Computed values

According to r²SCANh, Mg8TiBe8Sn15P32 [P-4, no. 81] has a net magnetic moment μ of 0.0 μ_B/atom. According to r²SCAN+D4, Ta2VO3(AsO4)3 [P2/c, no. 13] has a compression modulus of 75 GPa. According to r2SCAN, hydrogen in an interstitial position in MgHf5N6 [C2/m, no. 12] has a binding energy of an extra hydrogen atom to the host lattice of -1.50 eV, a partial atomic volume of a single added H atom of 2.9 Å³ and a change in total cell magnetisation on addition of one hydrogen atom of 0.00 Bohr magnetons. According to r²SCAN+rVV10, gallium dichloride (GaCl2) [Pnna, no. 52] has a compression modulus of 17 GPa.